Crystal & Symmetry & Method & Formation enthalpy [eV/atom] \\
\hline
TiVN & P4/nmm & r²SCAN & -1.3 \\